Calculated properties

Within DFT (PBEsol), Hg4BeSe2Te3 [Imm2, No. 44] is found to have an average volume per atom of 29.4 Å³/atom.